First-principles data

a mean-field microkinetic model on optB88-vdW//rev-vdW-DF2 (worse than guessing on published processes) predicts that the MoOCl3/AlH3(N(CH3)3) thermal ALD process for Mo on Mo(110) (doses: 10 Pa for 2 s then 100 Pa for 10 s, with 5 s purges) (remark: this model missed its lab check; saturation is unsure, as dense layers rebuild the surface; the cycles deposit an excess of the co-reactant's metal, off the film's composition, with solid Al2O3 favoured; the co-reactant alone keeps depositing its own metal; the outcome rests on a by-product's vapour pressure, which is very unsure) has a net Mo GPC at 100 °C of 6.0 atoms/nm².
a mean-field microkinetic model on rev-vdW-DF2 (worse than guessing on published processes) gives the three-pulse thermal ALD process for MoSi2 with Mo(PF3)6 first, SiCl4 second and H2 third on Si-terminated tetragonal MoSi2(112) (doses: 10 Pa for 2 s then 100 Pa for 10 s then 100 Pa for 10 s, with 5 s purges) (remark: this model missed its lab check; no growth of MoSi2; that may be false, as this functional puts deposition too far uphill) a net Mo GPC at 100 °C of 0.00 atoms/nm², a net Si GPC at 100 °C of 0.00 atoms/nm², a net Mo GPC at 200 °C of 0.00 atoms/nm², a net Si GPC at 200 °C of 0.00 atoms/nm², a net Mo GPC at 300 °C of 0.00 atoms/nm² and a net Si GPC at 300 °C of 0.00 atoms/nm².
a mean-field microkinetic model on RPBE//rev-vdW-DF2 (worse than guessing on published processes) predicts that thermal ALD of Mo3Si on Si-terminated Mo3Si(110) from Mo(C6H6)2, then SiH4, then H2 (doses: 10 Pa for 2 s then 100 Pa for 10 s then 100 Pa for 10 s, with 5 s purges) (remark: this model missed its lab check; the model has no sink for the precursor's carbon, so any that stays limits growth; no growth of Mo3Si; that may be false, as this functional puts deposition too far uphill) has a net Mo GPC at 400 °C of 0.00 atoms/nm² and a net Si GPC at 400 °C of 0.00 atoms/nm².